Calculations on an InSe/HfNBr heterobilayer with r²SCAN+rVV10 with HSE06 band edges yield a conduction band offset ΔE$_{c}$ (positive if lower in HfNBr) of -0.030 eV.
With r²SCAN+rVV10 with HSE06 band edges, we obtain for a ZrNBr/WS$_{2}$ heterobilayer a conduction band offset ΔE$_{c}$ (positive if lower in WS$_{2}$) of -0.620 eV.
Calculations on ZrSe2 on WSe2 with r²SCAN+rVV10 with HSE06 band edges yield a conduction band offset ΔE$_{c}$ (positive if lower in WSe$_{2}$) of -1.356 eV.
Calculations on PtS2 on HfSSe with r²SCAN+rVV10 with HSE06 band edges yield a conduction band offset ΔE$_{c}$ (positive if lower in HfSSe) of 0.519 eV.
Calculations on a HfSe$_{3}$/SnS$_{2}$ heterobilayer with r²SCAN+rVV10 with HSE06 band edges yield a conduction band offset ΔE$_{c}$ (positive if lower in SnS$_{2}$) of 0.239 eV.
With r²SCAN+rVV10 with HSE06 band edges, we obtain for a SnS$_{2}$/HfNBr heterobilayer a conduction band offset ΔE$_{c}$ (positive if lower in HfNBr) of -0.909 eV.
With r²SCAN+rVV10 with HSE06 band edges, we obtain for a HfSSe/Mo$_{0.5}$W$_{0.5}$Se$_{2}$ heterobilayer a conduction band offset ΔE$_{c}$ (positive if lower in Mo$_{0.5}$W$_{0.5}$Se$_{2}$) of -1.078 eV.
Calculations on a SnS$_{2}$/PtS$_{2}$ heterobilayer with r²SCAN+rVV10 with HSE06 band edges yield a conduction band offset ΔE$_{c}$ (positive if lower in PtS$_{2}$) of -0.668 eV.
Calculations on a HfNI/ZrNBr heterobilayer with r²SCAN+rVV10 with HSE06 band edges yield a conduction band offset ΔE$_{c}$ (positive if lower in ZrNBr) of 0.588 eV.
Calculations on an InSe/HgI$_{2}$ heterobilayer with r²SCAN+rVV10 with HSE06 band edges yield a conduction band offset ΔE$_{c}$ (positive if lower in HgI$_{2}$) of -0.192 eV.
Calculations on an InSe/WS$_{2}$ heterobilayer with r²SCAN+rVV10 with HSE06 band edges yield a conduction band offset ΔE$_{c}$ (positive if lower in WS$_{2}$) of -0.235 eV.
With r²SCAN+rVV10 with HSE06 band edges, we obtain for phosphorene on GeI2 a conduction band offset ΔE$_{c}$ (positive if lower in GeI$_{2}$) of -0.226 eV.
With r²SCAN+rVV10 with HSE06 band edges, we obtain for WSi2N4 on MoSi2N4 a conduction band offset ΔE$_{c}$ (positive if lower in MoSi$_{2}$N$_{4}$) of 0.628 eV.
Calculations on a HfSeS/MoSSe heterobilayer with r²SCAN+rVV10 with HSE06 band edges yield a conduction band offset ΔE$_{c}$ (positive if lower in MoSSe) of -1.064 eV.
With r²SCAN+rVV10 with HSE06 band edges, we obtain for a MoSTe/Mo$_{0.75}$W$_{0.25}$S$_{2}$ heterobilayer a conduction band offset ΔE$_{c}$ (positive if lower in Mo$_{0.75}$W$_{0.25}$S$_{2}$) of 0.771 eV.
Calculations on MoSi2N4 on PbFI with r²SCAN+rVV10 with HSE06 band edges yield a conduction band offset ΔE$_{c}$ (positive if lower in PbFI) of 0.611 eV.
Calculations on a MoTeS/MoSSe heterobilayer with r²SCAN+rVV10 with HSE06 band edges yield a conduction band offset ΔE$_{c}$ (positive if lower in MoSSe) of -1.039 eV.
Calculations on an arsenene/ZrNI heterobilayer with r²SCAN+rVV10 with HSE06 band edges yield a conduction band offset ΔE$_{c}$ (positive if lower in ZrNI) of 0.697 eV.
With r²SCAN+rVV10 with HSE06 band edges, we obtain for MoSe2 on SnS2 a conduction band offset ΔE$_{c}$ (positive if lower in SnS$_{2}$) of 1.063 eV.
With r²SCAN+rVV10 with HSE06 band edges, we obtain for a WTeS/PtSeS heterobilayer a conduction band offset ΔE$_{c}$ (positive if lower in PtSeS) of 0.214 eV.
With r²SCAN+rVV10 with HSE06 band edges, we obtain for a Cu$_{2}$WS$_{4}$/antimonene heterobilayer a conduction band offset ΔE$_{c}$ (positive if lower in antimonene) of -0.331 eV.
Calculations on a SiH/MoSi$_{2}$N$_{4}$ heterobilayer with r²SCAN+rVV10 with HSE06 band edges yield a conduction band offset ΔE$_{c}$ (positive if lower in MoSi$_{2}$N$_{4}$) of 0.911 eV.
With r²SCAN+rVV10 with HSE06 band edges, we obtain for a WTeSe/MoSeS heterobilayer a conduction band offset ΔE$_{c}$ (positive if lower in MoSeS) of 0.417 eV.
Calculations on a MoTeSe/CdPSe$_{3}$ heterobilayer with r²SCAN+rVV10 with HSE06 band edges yield a conduction band offset ΔE$_{c}$ (positive if lower in CdPSe$_{3}$) of -0.284 eV.